Compound, Case, Functional, Smallest bond length d(Mo–Mo) [Å], Largest bond length d(Mo–Mo) [Å], Mo–C bond length to the adsorbate [Å]
clean Mo(110) surface, "surface Mo atom (bonded to 10 Mo, and to C of the adsorbate; 0.1 Å above the adsorbate-free surface's top heavy atom) beside intact adsorbed 1,3-dimethylimidazol-2-ylidene, areal coverage of 0.89 per square nanometer", r2SCAN+rVV10, 2.63, 3.23, 2.12